intermetallic HfCrCo [Imma, No. 74] was studied in r2SCAN meta-GGA, where its Im ε_inter at ħω = 0.5 eV equals 52, its Im ε_inter at ħω = 0.75 eV equals 52, its Im ε_inter at ħω = 1 eV equals 39, its Im ε_inter at ħω = 1.25 eV equals 36, its Im ε_inter at ħω = 1.5 eV equals 31 and its Im ε_inter at ħω = 2 eV equals 26.
Within r2SCAN meta-GGA, intermetallic RhZn₅ [Immm, No. 71] is found to have an Im ε_inter at ħω = 0.5 eV of 16, an Im ε_inter at ħω = 0.75 eV of 26, an Im ε_inter at ħω = 1 eV of 35, an Im ε_inter at ħω = 1.25 eV of 19, an Im ε_inter at ħω = 1.5 eV of 15 and an Im ε_inter at ħω = 2 eV of 16.
As₂TeSe₆ [C2/m, No. 12] was studied in r2SCAN+rVV10, where its Im ε_inter at ħω = 0.5 eV equals 3.4, its Im ε_inter at ħω = 0.75 eV equals 2.8, its Im ε_inter at ħω = 1 eV equals 6.7, its Im ε_inter at ħω = 1.25 eV equals 6.5, its Im ε_inter at ħω = 1.5 eV equals 3.7 and its Im ε_inter at ħω = 2 eV equals 7.6.
Within r2SCAN+rVV10, Th4GeAsS2 [P2/m] is found to have an Im ε_inter at ħω = 3 eV of 6.5 and an Im ε_inter at ħω = 5 eV of 7.6.
CoIr [R-3m] was studied in r2SCAN meta-GGA, where its Im ε_inter at ħω = 3 eV equals 18 and its Im ε_inter at ħω = 5 eV equals 6.5.
CaSc4Pd5 [P4/mmm] was studied in r2SCAN meta-GGA, where its Im ε_inter at ħω = 0.5 eV equals 74, its Im ε_inter at ħω = 0.75 eV equals 36, its Im ε_inter at ħω = 1 eV equals 24, its Im ε_inter at ħω = 1.25 eV equals 15, its Im ε_inter at ħω = 1.5 eV equals 8.6 and its Im ε_inter at ħω = 2 eV equals 4.9.
Mn2Co2NiPtGa2 [P-4m2] was studied in r2SCAN meta-GGA, where its Im ε_inter at ħω = 3 eV equals 15 and its Im ε_inter at ħω = 5 eV equals 8.0.
barium copper arsenide (Ba₂CuAs₂) [C2/m, No. 12] was studied in r2SCAN+rVV10, where its Im ε_inter at ħω = 3 eV equals 9.9 and its Im ε_inter at ħω = 5 eV equals 7.9.
Within r2SCAN meta-GGA, intermetallic Ba₂PdIn₂ [C2/m, No. 12] is found to have an Im ε_inter at ħω = 3 eV of 8.3 and an Im ε_inter at ħω = 5 eV of 3.5.
europium platinum silicide (Eu₂Pt₃Si₅) [Ibam, No. 72] was studied in r2SCAN meta-GGA, where its Im ε_inter at ħω = 0.5 eV equals 77, its Im ε_inter at ħω = 0.75 eV equals 54, its Im ε_inter at ħω = 1 eV equals 39, its Im ε_inter at ħω = 1.25 eV equals 26, its Im ε_inter at ħω = 1.5 eV equals 19 and its Im ε_inter at ħω = 2 eV equals 13.
Within r2SCAN meta-GGA, Fe4RhPt [F-43m] is found to have an Im ε_inter at ħω = 3 eV of 21 and an Im ε_inter at ħω = 5 eV of 7.0.
Y8Si3Te4S [R-3m] was studied in r2SCAN+rVV10, where its Im ε_inter at ħω = 3 eV equals 7.5 and its Im ε_inter at ħω = 5 eV equals 9.3.
ZrPdZn [Cmcm] was studied in r2SCAN meta-GGA, where its Im ε_inter at ħω = 0.5 eV equals 50, its Im ε_inter at ħω = 0.75 eV equals 40, its Im ε_inter at ħω = 1 eV equals 36, its Im ε_inter at ħω = 1.25 eV equals 28, its Im ε_inter at ħω = 1.5 eV equals 23 and its Im ε_inter at ħω = 2 eV equals 16.
Within r2SCAN meta-GGA, yttrium palladium arsenide (YPd₄As₂) [P4₂/mnm, No. 136] is found to have an Im ε_inter at ħω = 0.5 eV of 72, an Im ε_inter at ħω = 0.75 eV of 54, an Im ε_inter at ħω = 1 eV of 39, an Im ε_inter at ħω = 1.25 eV of 25, an Im ε_inter at ħω = 1.5 eV of 19 and an Im ε_inter at ħω = 2 eV of 15.
Within r2SCAN meta-GGA, intermetallic Ca₄Ag₂Au₅ [P2/m, No. 10] is found to have an Im ε_inter at ħω = 0.5 eV of 59, an Im ε_inter at ħω = 0.75 eV of 32, an Im ε_inter at ħω = 1 eV of 20, an Im ε_inter at ħω = 1.25 eV of 15, an Im ε_inter at ħω = 1.5 eV of 15 and an Im ε_inter at ħω = 2 eV of 11.
Within r2SCAN meta-GGA, Cu5Ge [R32] is found to have an Im ε_inter at ħω = 3 eV of 8.2 and an Im ε_inter at ħω = 5 eV of 7.3.